Calculated properties

Formula; Case; Method; Remark; EB(Mo 3d5/2) (EF = 0, calibrated to one experimental line) [eV]; Molybdenum 3d5/2 core-electron binding energy shift (ΔCEBE) from the same level in the substrate [eV]
uncovered (110) face of molybdenum; "surface Mo atom (bonded to 10 Mo, and to N of the adsorbate; 0.1 Å above the adsorbate-free surface's top heavy atom) beside intact adsorbed SiMe3(NHSiMe3), adsorption density 0.89 nm⁻²"; RPBE ΔSCF on r2SCAN+rVV10 geometries; its lab check passed, but had no case like this; 227.78; -0.11